{"formula": "Si: silicon with 2 P added and 3 Si removed, structure dfc405", "xc": "PBEsol", "energy relative to the starting structure [eV]": 0.34}